Simulation summary

hexagonal Sc2O2S (space group P63/mmc), Ni substitutional on Sc (Ni_{Sc}) by r2SCAN with HSE06 band edges → (0/-) level relative to the valence band maximum 0.33 eV, (0/-) level's depth below the conduction band minimum 2.85 eV, (-/2-) level relative to the valence band maximum 2.69 eV, (-/2-) level's depth below the conduction band minimum 0.49 eV